## the reaction SiFCH3* → CH3* + SiF* on Si-terminated Mo3Si(110)
harmonic transition-state theory on r2SCAN+rVV10//rev-vdW-DF2 results
remark: the same calculation in rev-vdW-DF2 missed its lab check on barriers
log10 of the rate constant of the forward reaction in s⁻¹ at 200 °C: 1.5
log10 of the rate constant of the forward reaction in s⁻¹ at 300 °C: 3.4
log10 of the rate constant of the forward reaction in s⁻¹ at 400 °C: 4.8
log10 of the reverse reaction rate per site in s⁻¹ at unit coverages and 300 °C: 4.3

## reaction Ti(N(CH3)2)2(Cp)* → Ti(N(CH3)2)2* + (Cp)* on Si-terminated C49-TiSi2(021) (axes a < c < b)
harmonic transition-state theory on optB88-vdW//rev-vdW-DF2 results
remark: the same calculation in rev-vdW-DF2 missed its lab check on barriers; only an estimate, as no saddle converged
log10 of the rate constant of the forward reaction in s⁻¹ at 200 °C: 0.0
log10 of the rate constant of the forward reaction in s⁻¹ at 300 °C: 2.3
log10 of the rate constant of the forward reaction in s⁻¹ at 400 °C: 3.9
log10 of the reverse reaction rate per site in s⁻¹ at unit coverages and 300 °C: 2.6

## reaction Mo((CH3)3CN)2(N(CH3)2)(NH2)* → Mo((CH3)3CN)2(HN(CH3)2)(NH)* on Mo/N-terminated β-Mo2N(001)
harmonic transition-state theory on optB88-vdW//rev-vdW-DF2 results
remark: the same calculation in rev-vdW-DF2 missed its lab check on barriers
log10 of the rate constant of the forward reaction in s⁻¹ at 200 °C: -6.1
log10 of the rate constant of the forward reaction in s⁻¹ at 300 °C: -2.5
log10 of the rate constant of the forward reaction in s⁻¹ at 400 °C: 0.0
log10(k_rev/s⁻¹) at 300 °C: 9.8

## the reaction CH3OH* → CH2OH* + H* on Si-terminated PtSi(011) (axes b < a < c)
harmonic transition-state theory on rev-vdW-DF2 results
remark: this method missed its lab check on barriers
log10 of the rate constant of the forward reaction in s⁻¹ at 200 °C: -0.7
log10 of the rate constant of the forward reaction in s⁻¹ at 300 °C: 1.8
log10 of the rate constant of the forward reaction in s⁻¹ at 400 °C: 3.5
log10 of the reverse reaction rate per site in s⁻¹ at unit coverages and 300 °C: -3.2
log10 of the reaction probability per gas-surface collision at 300 °C: -8.0

## the reaction cyclo[C(CH)CH(O)CHCCCH]* → CHCCHCCCHCHO* on Ru(10-11)
harmonic transition-state theory on optB88-vdW//rev-vdW-DF2 results
remark: the same calculation in rev-vdW-DF2 missed its lab check on barriers
log10 of the rate constant of the forward reaction in s⁻¹ at 200 °C: 3.4
log10 of the rate constant of the forward reaction in s⁻¹ at 300 °C: 5.2
log10 of the rate constant of the forward reaction in s⁻¹ at 400 °C: 6.5
log10(k_rev/s⁻¹) at 300 °C: -1.5

## CCHCHCCCH₂CH₂CO(ads) → CH₂CH₂CCCHCHC(ads) + CO(ads) on Ir(211)
harmonic transition-state theory on rev-vdW-DF2 results
remark: this method missed its lab check on barriers
log10 of the rate constant of the forward reaction in s⁻¹ at 200 °C: 5.1
log10 of the rate constant of the forward reaction in s⁻¹ at 300 °C: 6.6
log10 of the rate constant of the forward reaction in s⁻¹ at 400 °C: 7.7
log10 of the reverse reaction rate per site in s⁻¹ at unit coverages and 300 °C: -0.4

## elementary step TaCl₅* + AlI₂* → TaCl₄* + AlClI₂* on Al-terminated Al₃Ta(110)
harmonic transition-state theory on optB88-vdW//rev-vdW-DF2 results
remark: the same calculation in rev-vdW-DF2 missed its lab check on barriers
lg(kf/s⁻¹) at 200 °C, site-normalised, unit coverages: 11.4
lg(kf/s⁻¹) at 300 °C, site-normalised, unit coverages: 11.6
lg(kf/s⁻¹) at 400 °C, site-normalised, unit coverages: 11.7

## CHOH(ads) → CH(ads) + OH(ads) on mixed-terminated (Co/Si) CoSi(100)
harmonic transition-state theory on optB88-vdW//rev-vdW-DF2 results
remark: the same calculation in rev-vdW-DF2 missed its lab check on barriers
log10 of the rate constant of the forward reaction in s⁻¹ at 200 °C: 5.5
log10 of the rate constant of the forward reaction in s⁻¹ at 300 °C: 6.8
log10 of the rate constant of the forward reaction in s⁻¹ at 400 °C: 7.7
log10 of the reverse reaction rate per site in s⁻¹ at unit coverages and 300 °C: -2.7

## dissociation of adsorbed OC(O)C(O)O into adsorbed OC(O)CO and O on Cu(111)
harmonic transition-state theory on rev-vdW-DF2 results
remark: this method missed its lab check on barriers
log10 of the rate constant of the forward reaction in s⁻¹ at 200 °C: 0.1
log10 of the rate constant of the forward reaction in s⁻¹ at 300 °C: 2.3
log10 of the rate constant of the forward reaction in s⁻¹ at 400 °C: 3.8
log10 of the reverse reaction rate per site in s⁻¹ at unit coverages and 300 °C: 9.8

## CH₃Cl* → CH₃* + Cl* on the Si-terminated NbSi₂(101̄2) surface
harmonic transition-state theory on optB88-vdW//rev-vdW-DF2 results
remark: the same calculation in rev-vdW-DF2 missed its lab check on barriers
log10 of the rate constant of the forward reaction in s⁻¹ at 200 °C: 7.5
log10 of the rate constant of the forward reaction in s⁻¹ at 300 °C: 8.6
log10 of the rate constant of the forward reaction in s⁻¹ at 400 °C: 9.4
log10 of the reverse reaction rate per site in s⁻¹ at unit coverages and 300 °C: -7.6
log10 of the reaction probability per gas-surface collision at 300 °C: -3.3

## reaction SiH₃Cl(a) → SiH₃(a) + Cl(a) on IrSi(011), Si termination, b < a < c axis convention
harmonic transition-state theory on optB88-vdW//rev-vdW-DF2 results
remark: the same calculation in rev-vdW-DF2 missed its lab check on barriers; no saddle, as the path falls straight to the products; further bonds break past the saddle
log10 of the rate constant of the forward reaction in s⁻¹ at 200 °C: 11.9
log10 of the rate constant of the forward reaction in s⁻¹ at 300 °C: 11.8
log10 of the rate constant of the forward reaction in s⁻¹ at 400 °C: 11.8
log10 of the reverse reaction rate per site in s⁻¹ at unit coverages and 300 °C: 0.3
log10 of the reaction probability per gas-surface collision at 300 °C: -0.2

## Al–ligand bond scission in adsorbed Al(CH₃CH(CH₂)CH₃)3F yielding surface-bound Al(CH₃CH(CH₂)CH₃)2F and CH₃CH(CH₂)CH₃ fragments on Al/Ir-terminated IrAl(110)
harmonic transition-state theory on r2SCAN+rVV10//rev-vdW-DF2 results
remark: the same calculation in rev-vdW-DF2 missed its lab check on barriers; a bond is so stretched that an adsorbate may be little more than its pieces; the barrier may be far too high, as the path may not begin at the reactant's lowest pose; the path may not begin at the reactant's pose
log10 of the rate constant of the forward reaction in s⁻¹ at 200 °C: 4.9
log10 of the rate constant of the forward reaction in s⁻¹ at 300 °C: 6.4
log10 of the rate constant of the forward reaction in s⁻¹ at 400 °C: 7.4
log10 of the reverse reaction rate per site in s⁻¹ at unit coverages and 300 °C: -5.7